Q: What does DFT-PBEsol give for BeCdSSe (P3m1, no. 156)?
A: The frequency of the lowest Γ-point optical mode (negative values denote imaginary frequencies) is 72.20 1/cm.

Q: What does DFT-PBEsol give for wurtzite ZnS (P63mc)?
A: The frequency of the lowest Γ-point optical mode (negative values denote imaginary frequencies) is 68.36 1/cm.